DFT results

Crystal, System, Theory, Remark, "Reaction energy, ΔE [eV]"
a C dangling bond (backed by three Si) near the interface of SiO2 on the polar faces of 4H-SiC, "0.8 Å into the 4H-SiC from interface 2, the C face, (000-1), of 4H-SiC against SiO2, total charge 0, reaction: C-H + HCl → C-Cl + H2", HSE06, one path at one site in one model; the reactants have a lower arrangement; the products have a lower arrangement; not checked against measurements, 4.40